{"formula": "amorphous Ga-Zn oxide (Ga:Zn = 5:1)", "case": "O atom (bonded to 2 Ga and 1 Zn; 2.87 Å from the defect) at interstitial H (charge -1; as a hydroxyl; nearest metals Ga at 2.3 Å, Ga at 2.4 Å, Ga at 2.4 Å, Zn at 2.7 Å and Ga at 3.1 Å)", "xc": "r²SCAN", "remark": "not checked against measurements; a learned potential made the glass; metals trap two of the electrons; includes a lasting rearrangement of the glass; without the cell's charged background, about 0.2 eV higher per unit of positive charge; with the core hole its sign may differ", "initial-state O 1s binding energy relative to the average for oxygen in the defect-free film [eV]": -0.80, "O 1s BE shift (initial state only, same atom, defective minus pristine) [eV]": -0.26}
{"formula": "baddeleyite-type hafnium oxide", "case": "Ti_Hf-F_O, charge 0, spin 1/2, on the O site with 3 Hf at a mean 2.08 Å, about C1 symmetry, nucleus: Hf with 7 O at 2.06 to 2.26 Å, 3.33 Å from the atom with the most spin", "xc": "HSE06", "Voronoi spin population of the atom [electrons]": 0.001}